{"compound": "hafnium tin oxide Hf3SnO8", "space_group": "P2, no. 3", "method": "r2SCAN with spin-orbit coupling", "r²SCAN single-axis weight of the spin polarisation at the bottom of the conduction band [%]": 89, "CBM spin splitting (r2SCAN) [meV]": 7, "VB-edge spin splitting Δv from r2SCAN [meV]": 1, "Rashba parameter at the conduction band minimum (r2SCAN) [eV Å]": 0.14, "r2SCAN Rashba coefficient αR at the valence band maximum [eV Å]": 0.04}
{"compound": "Rb3AuPb4", "space_group": "Imm2", "method": "r2SCAN with spin-orbit coupling", "r²SCAN single-axis weight of the spin polarisation at the bottom of the conduction band [%]": 100, "CBM spin splitting (r2SCAN) [meV]": 109, "fraction of the valence-band-edge spin texture along a single axis (r2SCAN) [%]": 99, "VB-edge spin splitting Δv from r2SCAN [meV]": 190, "Rashba parameter at the conduction band minimum (r2SCAN) [eV Å]": 0.78}
{"compound": "Hg3In2Se6", "space_group": "P31m", "method": "r2SCAN with spin-orbit coupling", "r²SCAN single-axis weight of the spin polarisation at the bottom of the conduction band [%]": 50, "CBM spin splitting (r2SCAN) [meV]": 2, "VB-edge spin splitting Δv from r2SCAN [meV]": 2, "Rashba parameter at the conduction band minimum (r2SCAN) [eV Å]": 0.35, "r2SCAN Rashba coefficient αR at the valence band maximum [eV Å]": 0.07}
{"compound": "defect chalcopyrite mercury gallium telluride", "method": "r2SCAN with spin-orbit coupling", "r²SCAN single-axis weight of the spin polarisation at the bottom of the conduction band [%]": 50, "r²SCAN-calculated overall uniaxial share of spin polarisation at the conduction band edge [%]": 50, "valley splitting Δv of the valence band edge at the r²SCAN level [meV]": 0.000}